Simulation summary

[DFT (r2SCAN)] NaCa3RuO6 (R-3c): mean Bader basin volume (Na) = 7.5 Å³, mean Bader basin volume (Ca) = 11.7 Å³, mean Bader basin volume (Ru) = 9.5 Å³, mean Bader basin volume (O) = 14.0 Å³
[DFT (r2SCAN)] Mg2SnS (R-3m): elastic constant (C11) = 106 GPa, elastic constant (C12) = 40.8 GPa, elastic constant (C13) = 25.1 GPa, elastic constant (C33) = 157 GPa, elastic constant (C44) = 37.4 GPa, elastic constant (C14) = 1.7 GPa
[r2SCAN+rVV10] Cs3AgCu2Cl8 (C2/m): formation energy = -1.5 eV/atom
[GW (G0W0@r2SCAN)] AgZn2InS4 (I-42m): calculated band gap = 2.3 eV [measured: Ag0.5In0.5ZnS2 (alloy): optical gap = 1.95 eV (solid solution of ZnS and AgInS2)]
[r2SCAN+rVV10] C15H8ClFO2 (P-1): shear modulus = 4.6 GPa, Young's modulus = 12.3 GPa, Poisson ratio = 0.35, density = 1.62 g/cm³, hydrostatic bulk modulus = 13.1 GPa, universal anisotropy index = 10
[DFT (r2SCAN)] Hf2ZrPtAu2Al3 (Amm2): states at the Fermi level per eV per atom of its element (Hf 5d) = 0.49, states at the Fermi level per eV per atom of its element (Zr 4d) = 0.57, states at the Fermi level per eV per atom of its element (Pt 5d) = 0.10, states at the Fermi level per eV per atom of its element (Au 5d) = 0.080, states at the Fermi level per eV per atom of its element (Al 3p) = 0.19
[DFT (r2SCAN)] YMn2P2 (I4/mmm): volume = 16 Å³/atom
[DFT (r2SCAN)] Sc3Ag4Zn4 (Immm): colour CIELAB (L*) = 80, colour CIELAB (a*) = 2, colour CIELAB (b*) = 9, colour CIELAB (C*) = 9
[DFT (r2SCAN)] Sc2Pd4GeSi (Amm2): shear modulus = 56.5 GPa, Young's modulus = 150 GPa, Poisson ratio = 0.33, density = 7.88 g/cm³, hydrostatic bulk modulus = 146 GPa, universal anisotropy index = 1.5
[DFT (r2SCAN)] Mg4Ag (I4/mmm): plasma frequency = 7.12 eV, rms Fermi velocity = 11.4 ×10⁵ m/s, resistivity times mean free path = 11.6 ×10⁻¹⁶ Ω m², lowest plasma frequency = 7.02 eV, highest plasma frequency = 7.30 eV, resistivity times mean free path along best axis = 11.3 ×10⁻¹⁶ Ω m²
[DFT (r2SCAN)] Y2B4C (Immm): volume = 12 Å³/atom
[DFT (r2SCAN)] MnIr3 (I4/mmm): states at the Fermi level = 0.87 per eV per atom
[hybrid DFT (HSE06)] MgTaN2 (I41/amd): calculated band gap with spin-orbit coupling = 0.00 eV
[DFT (r2SCAN)] Ba4Mg6F19 (I23): interband ε2 (0.5 eV) = 3.1, interband ε2 (0.75 eV) = 3.4, interband ε2 (1 eV) = 0.71, interband ε2 (1.25 eV) = 0.16, interband ε2 (1.5 eV) = 0.79, interband ε2 (2 eV) = 0.72
[DFT (r2SCAN)] MgOs2O6 (P42/mnm): formation energy = -1.6 eV/atom
[r2SCAN+rVV10] KCa2AcTe4 (P2/m): energy above hull = 44 meV/atom, cohesive energy = 4.20 eV/atom, density = 5.00 g/cm³, formation energy with spin-orbit coupling = -1.791 eV/atom
[r2SCAN shifted to the HSE06 gap] Cs2RbPuO5 (Immm): refractive index at long wavelengths = 1.94, electronic permittivity = 3.77, refractive index at 589 nm = 2.02, birefringence at long wavelengths = 0.036, birefringence at 589 nm = 0.065, Abbe number = 13
[r2SCAN+U] MgAl2VO6 (P1): magnetic moment = 0.1 μB/atom
[DFT (r2SCAN)] Ti3Si (P63/mmc): mean Bader basin volume (Ti) = 12.9 Å³, mean Bader basin volume (Si) = 23.1 Å³
[r2SCAN+rVV10] CsNaIrCl6 (P312): distance to the next valence band of its spin = 0.01 eV
[r2SCAN+rVV10] KTlCuCl3 (Cmcm): nearest neighbours (Cu–Cl) = 2.27 Å, nearest neighbours (K–Cl) = 3.08 Å, nearest neighbours (Tl–Cl) = 3.18 Å
[DFT (r2SCAN)] BaTa2V2O11 (R-3m): bulk modulus = 95 GPa
[DFT (r2SCAN)] Zr4Ni2H9 (P-1): states at the Fermi level = 0.30 per eV per atom
[r2SCAN+rVV10] As2Se3 (R-3m): mean Bader charge (As) = 0.61 e, mean Bader charge (Se) = -0.41 e
[r2SCAN+rVV10] Sn4TeSe4 (I4/m): shear modulus = 17.5 GPa, Young's modulus = 46.5 GPa, Poisson ratio = 0.33, density = 5.99 g/cm³, hydrostatic bulk modulus = 44.6 GPa, universal anisotropy index = 1.9
[r2SCAN+rVV10 shifted to the HSE06 gap] C12H11NO3S2 (P21): refractive index at 589 nm (at 8° from c) = 1.66, refractive index at 589 nm (nearly perpendicular to the bc plane) = 1.89, refractive index at 589 nm (along b) = 1.96
[r2SCAN+rVV10] Cs3TlMg2I8 (P-3m1): formation energy = -1.4 eV/atom
[hybrid DFT (HSE06)] wurtzite-stannite Cu2HgGeS4: calculated least direct gap = 1.19 eV, calculated band gap with spin-orbit coupling = 1.18 eV, calculated least direct gap with spin-orbit coupling = 1.18 eV [measured: band gap = 1.6 eV (high-temperature orthorhombic)]
[DFT (r2SCAN)] Ca2GaSi3 (Fmmm): states at the Fermi level per eV per atom of its element (Ca 3d) = 0.44, states at the Fermi level per eV per atom of its element (Ga 4s) = 0.11, states at the Fermi level per eV per atom of its element (Ga 4p) = 0.28, states at the Fermi level per eV per atom of its element (Si 3p) = 0.24
[DFT (r2SCAN)] CaMn2C2 (I4/mmm): absorption of a small sphere in water (400 to 700 nm) = 19 μm²/μm³, absorption of a small sphere in water (700 to 1350 nm) = 8.7 μm²/μm³
[DFT (r2SCAN)] MgAu3Zn2 (Cmmm): mean Bader charge (Mg) = 1.64 e, mean Bader charge (Au) = -0.93 e, mean Bader charge (Zn) = 0.58 e
[hybrid DFT (HSE06)] PbCuTe2O7 (Pbcm): sizes of the largest moments within atomic spheres (Cu) = 0.75 μB